Formula & Space group & System & Functional & Theoretical band gap [eV] \\
\hline
LaAg2Sn & P63/mmc & - & DFT (r2SCAN) & 0.00 \\
NiSeS & P2$_{1}$3, No. 198 & - & hybrid DFT (HSE06) & 0.00 \\
Hf3Ta3Ir10 & P2/m & - & DFT-PBEsol & 0.00 \\
Li$_{4}$Sc$_{3}$InTe$_{8}$ & C2/m, No. 12 & - & HISS+SOC & 0.47 \\
InGe$_{6}$Te$_{8}$ & R$\bar{3}$, No. 148 & isolated sheet, number of layers: 2 & HSE12s & 0.00 \\
(010) Pd$_{3}$Te$_{2}$ surface & Ibam, No. 72 & film 21.9 angstroms in thickness & hybrid DFT (HSE06) & 0.00 \\
MgYPt2 & - & (110) film, about 7 Å thick, with Cd for the outermost Mg & LDA (VWN) & 0.00 \\
ordered Hf$_{0.75}$Ti$_{0.25}$Te$_{2}$ & R$\bar{3}$m, No. 166 & isolated sheet, number of layers: 3 & DFT (r2SCAN) & 0.00 \\
Sr$_{3}$Cu$_{2}$AgZn$_{3}$ & P$\bar{6}$2c, No. 190 & - & r2SCAN+D3(BJ) & 0.00 \\
(101) YAg$_{8}$ surface & I4/mmm, No. 139 & film 7.6 angstroms in thickness & optB86b-vdW & 0.00 \\
(110) Hf$_{2}$Ru surface & P4/mmm, No. 123 & film 4.5 angstroms in thickness & HISS & 0.00 \\
(10$\bar{1}$0) EuHgPb surface & P6$_{3}$mc, No. 186 & film 4.3 angstroms in thickness & HSEsol & 0.00 \\